Within r²SCAN, Bi$_8$PbGe$_5$O$_{24}$ [No. 82] is found to have a modulus of elasticity in shear of 38 GPa and a modulus of elasticity of 90 GPa.
Within r²SCAN+rVV10, Y2AsO [Pmmn] is found to have a modulus of elasticity in shear of 52 GPa and a modulus of elasticity of 131 GPa.